Simulation summary

Compound	Space group	System	Method	Remark	Q (V_Ir mechanism, equilibrium, Ir-rich, from the most stable site) [eV]	Activation energy for Ir-vacancy-mediated diffusion at equilibrium under O-rich conditions, referenced to the most stable site [eV]
IrO₂	P4₂/mnm	solute Sb atoms, Δμ_i ≤ 0 and vacancy E_f ≥ 0 as the only bounds on the rich limits, no limits from other compounds	PBEsol on r2SCAN geometries	the same calculation in r2SCAN missed its lab check; this route is in doubt	7.52	4.87